IrMnCaGe2(100) surface (I-4m2), 4.0 Å film; PBEsol+SOC; magnetization M: 0.8 μB per atom
Ga2Pt2Ca, (100) thin film, about 8 Å thick (on the ordered crystal's own axes), with Eu for the outermost Ca; HSE06; magnetization M: 0.7 μB per atom
VZnO3(001) surface (Pnma), 10.1 Å film; AM05; magnetization M: 0.2 μB per atom
MnIr2Ni6 (P-1), (010) surface, 8.5 Å film; r2SCAN (remark: not the ground state); magnetization M: 1.1 μB per atom